ZrPtPdZn in F-43m / PBEsol / heat of formation -0.77 eV atom⁻¹